Simulation summary

formula	space group	case	method	remark	calculated bandgap [eV]
hexagonal BaZrSe3	P63/mmc	at 3 GPa	HSE06	doubtful: the k-points may have missed a band edge, or a crossing of bands	0.15